Simulation summary

- orthorhombic Pb2ScTaO6 [Amm2]: DFT (PBE) density ρ 8.586 g/cm^3, ⟨d_NN⟩ 2.057 Å, unit cell dimension a 8.183 Å, b lattice parameter 5.849 Å, lattice constant c 5.950 Å, mean Sc-site bond distance (CN = 6) 2.119 Å
- rh-In2O3: DFT (PBE) density ρ 6.945 g/cm^3, ⟨d_NN⟩ 2.158 Å, unit cell dimension a 5.581 Å, lattice constant c 14.77 Å, mean In-site bond distance (CN = 6) 2.224 Å; vs lab value: density = 7.311 g/cm³ (hexagonal), a = 5.478, c = 14.51 Å (rhombohedral)
- CoV2 [Fm-3m]: DFT (PBEsol) density ρ 6.450 g/cm^3, ⟨d_NN⟩ 2.378 Å, unit cell dimension a 5.492 Å, mean V-site bond distance (CN = 4) 2.378 Å
- trigonal ordered Si0.125Ge0.875 [P3m1]: DFT (PBEsol) density ρ 4.941 g/cm^3, ⟨d_NN⟩ 2.441 Å, unit cell dimension a 3.987 Å, lattice constant c 13.09 Å, mean Si-site bond distance (CN = 4) 2.429 Å
- zinc-blende GaN [F-43m], under biaxial strain of -2.4% in the (110) plane: DFT (PBEsol) density ρ 6.328 g/cm^3, ⟨d_NN⟩ 1.918 Å, smallest first-neighbour distance of gallium 1.918 Å, distance from gallium to the furthest atom in its first coordination sphere 1.935 Å, strain perpendicular to the (110) plane 1.491 %; vs lab value: unstrained GaN (zincblende, F-43m): density = 6.095 g/cm³
- tetragonal Sr2ZrSnO6 [P4/mmm]: DFT (PBE) density ρ 5.614 g/cm^3, ⟨d_NN⟩ 2.231 Å, unit cell dimension a 4.156 Å, lattice constant c 8.243 Å, mean Sn-site bond distance (CN = 6) 2.065 Å
- rhombohedral ReSTe [R3m]: PBE+D3(BJ) density ρ 9.535 g/cm^3, ⟨d_NN⟩ 2.499 Å, unit cell dimension a 3.229 Å, lattice constant c 20.01 Å, mean Re-site bond distance (CN = 6) 2.572 Å
- monoclinic SnReS4 [P2/m]: rev-vdW-DF2 density ρ 5.972 g/cm^3, ⟨d_NN⟩ 2.426 Å, unit cell dimension a 5.425 Å, b lattice parameter 3.386 Å, lattice constant c 6.568 Å, lattice angle β of the conventional cell 93.21 degrees
- trigonal ordered WTaS2.5Se1.5 [P3m1]: PBE+D3(BJ) density ρ 8.217 g/cm^3, ⟨d_NN⟩ 2.479 Å, unit cell dimension a 3.275 Å, lattice constant c 24.52 Å, mean Ta-site bond distance (CN = 6) 2.462 Å
- tetragonal CaAu3 [I4/mmm]: r2SCAN meta-GGA density ρ 13.21 g/cm^3, ⟨d_NN⟩ 3.012 Å, unit cell dimension a 4.375 Å, lattice constant c 8.284 Å, mean Au-site bond distance (CN = 12) 3.039 Å
- hexagonal Mo3SnSe8 [P-6m2]: r2SCAN+rVV10 density ρ 6.546 g/cm^3, ⟨d_NN⟩ 2.583 Å, unit cell dimension a 3.415 Å, lattice constant c 26.08 Å, mean Se-site bond distance (CN = 3) 2.583 Å
- CoSi [P63/mmc], started as NiAs type: DFT (PBEsol) density ρ 5.953 g/cm^3, ⟨d_NN⟩ 2.303 Å, unit cell dimension a 3.355 Å, lattice constant c 4.979 Å, d_min(Co–any atom) 2.303 Å; vs lab value: CoSi (P213): density = 6.58 g/cm³
- Cd2BeSSe2 [I-4m2]: DFT (PBE) density ρ 4.900 g/cm^3, ⟨d_NN⟩ 2.432 Å, unit cell dimension a 4.007 Å, lattice constant c 17.89 Å, mean Be-site bond distance (CN = 4) 2.318 Å
- tetragonal HfTiCoSi2 [I-4m2]: DFT (PBE) density ρ 7.438 g/cm^3, ⟨d_NN⟩ 2.470 Å, unit cell dimension a 3.790 Å, lattice constant c 10.61 Å, mean Hf-site bond distance (CN = 16) 3.088 Å
- PdPt [Imma]: DFT-LDA density ρ 17.28 g/cm^3, ⟨d_NN⟩ 2.736 Å, unit cell dimension a 5.471 Å, b lattice parameter 7.736 Å, lattice constant c 5.476 Å
- hexagonal V2Si [P6_3/mmc]: DFT (PBEsol) density ρ 5.681 g/cm^3, ⟨d_NN⟩ 2.445 Å, unit cell dimension a 4.216 Å, lattice constant c 4.935 Å, mean radius of the first coordination shell around the vanadium site 2.652 Å; vs lab value: V2Si (phase not stated): density = 5.48 g/cm³ (288 to 298 K)